Simulation summary

* amorphous indium gallium zinc oxide with an atomic ratio of In:Ga:Zn = 1:3:2, O atom (bonded to 1 In and 3 Zn; 3.20 Å from the defect) at an O vacancy holding one H (charge -1; as H on metal; the missing O was bonded to 1 Ga and 3 Zn; nearest metals Ga at 1.6 Å, Zn at 1.6 Å, Ga at 2.0 Å, Ga at 3.2 Å and Ga at 3.3 Å): r²SCAN (remark: such values missed their lab check; a learned potential made the glass; it may ionize in a larger cell; metals trap two of the electrons, and in HSE06 such forms are almost never as stable as charge +1) C_Q (e²qQ/h) of ¹⁷O -1.85 MHz, quadrupole asymmetry parameter η 0.50
* β-Si3N4 (No. 176), migration of the O_{N}–V_{N} pair, path: the lowest for long-range travel along one line, charge +2: r²SCAN (remark: a rival form or path lies close; the pair may not be bound; it may have changed its form; not checked against measurements) Em(ΔV/V0 = -1.5%, hydrostatic strain) 4.918 eV, migration energy at -1% strain under uniaxial stress along [100], most favorable orientation 4.860 eV
* low-density non-crystalline InGaZnO4 (mass density 5.24 g/cm³), O atom (bonded to 1 In and 3 Zn; 3.56 Å from the defect) at an O vacancy (charge +2; the missing O was bonded to 1 In, 1 Ga and 1 Zn; nearest metals In at 2.3 Å, Zn at 2.4 Å, Ga at 2.8 Å, In at 3.1 Å and Ga at 3.4 Å): HSE06 on r2SCAN geometries (remark: such values missed their lab check; a learned potential made the glass) C_Q (e²qQ/h) of ¹⁷O 3.59 MHz
* C (No. 227), H interstitial defect, uncharged, spin moment 1 μB per defect, 1e20 defects per cm³, 300 K, single-mode relaxation time approximation: HSE06 (partly with r2SCAN force constants) + T-matrix and Boltzmann transport (remark: the same calculation in r2SCAN missed its lab check; leaves out scattering by the defect's spin or reorientation; from a small supercell, whose images affect the defect strongly) 50% accumulation frequency of the lattice thermal conductivity 8.2 THz, MFP at the 50% point of the phonon thermal conductivity accumulation function 1200 nm
* baddeleyite-type HfO2, Ce atom occupying a Hf lattice site: DD-RSH-CAM (remark: not checked against measurements) ZPL position for hole capture by a center of charge -1 4.45 eV, Franck–Condon relaxation energy on hole trapping by the -1 charge state 1.14 eV, avg. phonon energy (h⁺ capture at q = -1) 79 meV, lower bound on the HR factor for hole capture at charge -1 14.5, classical barrier for nonradiative hole capture in charge state -1 2.39 eV, PL peak position for radiative hole capture by the -1 charge state 3.30 eV
* reaction CH3C* → CH3* + C* on N-terminated ε-TaN(10-11): harmonic transition-state theory on optB88-vdW//rev-vdW-DF2 (remark: the same calculation in rev-vdW-DF2 missed its lab check on barriers) decadic logarithm of the forward rate coefficient in s⁻¹ at 200 °C -4.9, decadic logarithm of the forward rate coefficient in s⁻¹ at 300 °C -1.8, decadic logarithm of the forward rate coefficient in s⁻¹ at 400 °C 0.4, 300 °C reverse rate constant per site at unit coverages, log10(k/s⁻¹) 2.2
* amorphous SiO2 surface bearing 4.1 OH groups per nm², reaction O-H* + Hf(OtBu)4 → O-Hf(OtBu)3* + tBuOH (Hf(OtBu)4 = tetrakis(tert-butoxo)hafnium) at a full inhibitor layer of (dimethylamino)trimethylsilane (bound by SiMe3(NMe2) + H* → SiC3H9* + C2H7N; 2.8 per nm²), 1.45 nm² surface unit cell, gas-phase pressure of 10 Pa: transition-state theory on r2SCAN+rVV10 (remark: not checked against measurements; from a constrained structure, not a true saddle; one patch of a glass that a learned potential made; the slab has a lower form; with estimated vibrations) activation energy for reaction out of the adsorbed state from the Arrhenius equation at 250 °C 2.14 eV, base-10 logarithm of the Arrhenius A factor for reaction from the adsorbed precursor state in s⁻¹ at 250 °C 8.7, base-10 logarithm of the unimolecular rate constant from the adsorbed state in s⁻¹ at 250 °C -11.9, log10 of the fraction of impinging molecules that react at 250 °C -25.9
* surface reaction CH3NHCH_ads → CH3NHC_ads + H_ads on single-crystal Ir(111): rev-vdW-DF2 (remark: this method missed its lab check) activation energy from the adsorbed reactant 0.78 eV